{"formula": "ordered Ga0.5Al0.5As0.75P0.25", "sg": "Fmm2", "xc": "GFN1-xTB (tight binding)", "bulk elastic modulus [GPa]": 64}